DFT results

Calculations on Hg substituting for In in wurtzite InAs (space group P63mc) (1 in 18) with LDA yield a calculated HOMO-LUMO gap of 0.000 eV.

With r²SCAN+SOC, we obtain for PtAuGa₂ (space group P-3m1, No. 164) a DOS within ~0.4 eV of E_F of 0.358 states/eV per atom.

With LDA, we obtain for Ti₈InPbSn₂ (space group Imm2, No. 44) (remark: doubtful: it includes the strain energy of another functional's geometry) a ΔE_f of -0.26 eV/atom.

With r2SCAN, we obtain for La₃Pd(110) surface (space group Cmcm, No. 63) (film thickness 7.3 Å) a workfunction of 2.75 eV.